Calculated properties

CaNbSbO<sub>6</sub> (Cm, monoclinic)
functional: r2SCAN meta-GGA
mean distance from the Ca site to its 6 nearest neighbours: 2.400 Å

Ca<sub>3</sub>Nb<sub>2</sub>O<sub>8</sub> (calcium niobium oxide) (C2/m, monoclinic)
functional: r2SCAN meta-GGA
mean distance from the Ca site to its 6 nearest neighbours: 2.359 Å

CaPbS<sub>2</sub> (calcium lead sulfide) (C2/m, monoclinic)
functional: DFT (PBEsol)
mean distance from the Ca site to its 6 nearest neighbours: 2.837 Å

CaPb2I6 (C2/m)
functional: r2SCAN+rVV10
mean distance from the Ca site to its 6 nearest neighbours: 3.142 Å